First-principles data

* 4H-SiC (P63mc), Zn on C's site, 4H polytype, hexagonal (h) C site, charge +1, 3 unpaired electrons: PBEsol (partly with r2SCAN force constants) + T-matrix (remark: not checked against measurements; the defect's scattering is probably a little low; a weak resonance can come from the cell's size; leaves out scattering by the defect's spin or reorientation; from a small supercell, whose images affect the defect strongly) resonant phonon-scattering frequency 3.8 THz
* diamond (C), substitutional Te impurity, charge -1, 1 unpaired electron, Te relaxed off the site: PBEsol (partly with r2SCAN force constants) + T-matrix (remark: not checked against measurements; leaves out scattering by the defect's spin or reorientation; from a small supercell, whose images affect the defect strongly) resonant phonon-scattering frequency 5.2 THz